Computed values

[DFT-HSE06] ZrInSn (No. 63), (001)-oriented surface, film 6.2 angstroms in thickness: work function = 3.97 eV
[mBEEF] Ba3Pd3Cu, (001) film, about 15 Å thick (on the ordered crystal's own axes), with Pt for the outermost Pd: work function = 2.42 eV